{"compound": "strontium gallium bismuth oxide (Sr2GaBiO6)", "space_group": "C2/m", "method": "r2SCAN+D3(BJ)", "remark": "doubtful", "directionally averaged hole effective mass (harmonic mean) [m_0]": 1.707}
{"compound": "Sc2AlInO6", "space_group": "P21/c", "method": "r²SCAN", "directionally averaged hole effective mass (harmonic mean) [m_0]": 2.493, "highest Γ-point phonon frequency of the simulation cell [cm^-1]": 703.3}
{"compound": "lithium lead selenide (Li2PbSe3)", "space_group": "Imm2", "method": "DFT-LDA", "directionally averaged hole effective mass (harmonic mean) [m_0]": 0.316}
{"compound": "YSAt", "space_group": "P21/m", "method": "HSE", "remark": "doubtful", "directionally averaged hole effective mass (harmonic mean) [m_0]": 0.542}
{"compound": "In3Ga3SSe5", "space_group": "Cm", "method": "r2SCAN+D3(BJ)", "directionally averaged hole effective mass (harmonic mean) [m_0]": 0.318}
{"compound": "strontium germanide (Sr2Ge)", "space_group": "Fm-3m", "method": "r²SCAN", "directionally averaged hole effective mass (harmonic mean) [m_0]": 0.623}
{"compound": "Sr4SSe3", "space_group": "Cmmm", "method": "r²SCAN", "directionally averaged hole effective mass (harmonic mean) [m_0]": 0.493}
{"compound": "SrLu2Se4", "space_group": "Fd-3m", "method": "SOGGA", "remark": "doubtful", "directionally averaged hole effective mass (harmonic mean) [m_0]": 0.872}